Simulation summary

NiPdRu2Si8 in P2/m / DFT (r2SCAN) / ⟨d⟩ from the Pd site to its 8 NNs: 2.501 Å
Pt2PdSi in P21/m / DFT-PBEsol / ⟨d⟩ from the Pd site to its 8 NNs: 2.735 Å
Au3PdSn4 in P2/m / DFT-PBE / ⟨d⟩ from the Pd site to its 8 NNs: 2.816 Å